HfZrO4 (P-1), B on O's site, an ordered alloy, on the 2i site with 1 Hf + 2 Zr + 1 O neighbours at a mean 2.20 Å, with the pure elements as reservoirs by HSE06 (remark: an unsure finite-size correction; not checked against measurements) → formation energy with Fermi level in mid gap 4.14 eV, most stable charge with Fermi level in mid gap 5 e, formation energy with Fermi level at valence band top (charge +5) -9.48 eV
ordered Ga$_{0.125}$Al$_{0.875}$N (Cm, No. 8), Ga-site Ru, chemically ordered alloy, elemental reservoirs (Δμ$_{i}$ = 0 for all species) by HSE06 (remark: a hybrid suits this metal reservoir poorly; not checked against measurements) → formation energy with Fermi level in mid gap 4.36 eV, most stable charge with Fermi level in mid gap 1 e, formation energy with Fermi level at valence band top (charge +2) 0.96 eV, formation energy with Fermi level at valence band top (charge +1) 1.75 eV, formation energy with Fermi level at valence band top (charge 0) 4.50 eV, formation energy with Fermi level at valence band top (charge -1) 7.94 eV
tellurobismuthite (bismuth telluride), Te-site As, 6c lattice site, coordination shell of 3 bismuth and 2 tellurium atoms, mean distance 3.36 Å, atoms exchanged with pure elemental reservoirs by r2SCAN+rVV10 with HSE06 band edges (remark: not checked against measurements) → formation energy with Fermi level in mid gap 0.78 eV, most stable charge with Fermi level in mid gap -1 e
α-Al2O3 (R-3c), interstitial Cu, with the pure elements as reservoirs by rev-vdW-DF2 with HSE06 band edges (remark: a lower state may be missing; not checked against measurements) → formation energy with Fermi level in mid gap 5.89 eV, most stable charge with Fermi level in mid gap 1 e
anatase titanium dioxide, O-site Br, Δμ$_{i}$ = 0 for all elements, relative to the elemental phases by rev-vdW-DF2 with HSE06 band edges (remark: not checked against measurements) → formation energy with Fermi level in mid gap 3.74 eV, most stable charge with Fermi level in mid gap 1 e
wurtzite CdSe (P63mc), P on Se's site, with the pure elements as reservoirs by rev-vdW-DF2 with HSE06 band edges (remark: not checked against measurements) → formation energy with Fermi level in mid gap 1.95 eV, most stable charge with Fermi level in mid gap -1 e
PZT 50/50 (R3m, No. 160), Zr-site W, Δμ$_{i}$ = 0 for all elements, relative to the elemental phases by r2SCAN with HSE06 band edges (remark: not checked against measurements) → formation energy with Fermi level in mid gap 3.07 eV, most stable charge with Fermi level in mid gap 2 e
GeAsSe (Pnna), interstitial Co, with the pure elements as reservoirs by r2SCAN+rVV10 with HSE06 band edges (remark: a lower state may be missing; not checked against measurements) → formation energy with Fermi level in mid gap 1.04 eV, most stable charge with Fermi level in mid gap 1 e
wurtzite beryllium oxide (P6$_{3}$mc, No. 186), interstitial H, Δμ$_{i}$ = 0 for all elements, relative to the elemental phases by HSE06 (remark: not checked against measurements) → formation energy with Fermi level in mid gap 2.74 eV, most stable charge with Fermi level in mid gap 1 e, formation energy with Fermi level at valence band top (charge +1) -2.04 eV, formation energy with Fermi level at valence band top (charge -1) 8.96 eV
ordered Ge$_{0.25}$Si$_{0.75}$ (P$\bar{4}$m2, No. 115), Ge-site Hf, chemically ordered alloy, elemental reservoirs (Δμ$_{i}$ = 0 for all species) by r2SCAN with HSE06 band edges (remark: not checked against measurements) → formation energy with Fermi level in mid gap 2.37 eV, most stable charge with Fermi level in mid gap 0.00 e
magnesium oxide, Mg-site Pd, Δμ$_{i}$ = 0 for all elements, relative to the elemental phases by HSE06 (remark: a hybrid suits this metal reservoir poorly; not checked against measurements) → formation energy with Fermi level in mid gap 5.75 eV, most stable charge with Fermi level in mid gap 0.00 e, formation energy with Fermi level at valence band top (charge +2) 1.82 eV, formation energy with Fermi level at valence band top (charge +1) 3.52 eV, formation energy with Fermi level at valence band top (charge 0) 5.75 eV, formation energy with Fermi level at valence band top (charge -1) 10.01 eV
cubic SrTiO3 (Pm-3m), B on O's site, with the pure elements as reservoirs by HSE06 (remark: an unsure finite-size correction; not checked against measurements) → formation energy with Fermi level in mid gap -1.61 eV, most stable charge with Fermi level in mid gap 5 e, formation energy with Fermi level at valence band top (charge +5) -9.94 eV